Simulation summary

Si: silicon with 1 B and 1 H added, and 3 Si removed, structure 1498f8 by PBEsol → energy relative to the starting structure -1.70 eV